Simulation summary

With WC+SOC, we obtain for Si4GeSn3 (Cmm2) a mean density of states in a window of roughly ±0.2 eV centred on EF of 0.044 states/eV per atom.